DFT results

At the ωB97X-D3(BJ) level, the activated complex through which GaF$_{3}$ and Si$_{2}$H$_{6}$ exchange ligands in the gas phase to form GaHF$_{2}$ and SiH$_{3}$SiH$_{2}$F (on the singlet surface) shows a d(Ga–F) of the breaking bond of 1.89 angstrom, a Mayer bond order of the breaking Ga–F bond of 0.56, a d(Si–H) of the breaking bond of 1.75 angstrom, a Mayer bond order of the breaking Si–H bond of 0.45, a distance between the Ga and H atoms of the bond being made of 1.67 angstrom and a Ga–H Mayer bond order (forming bond) of 0.50.